At the PET-OMat-S (machine-learned potential) level, RuNiSi (space group F-43m) shows a formation energy per atom of 0.07 eV atom⁻¹.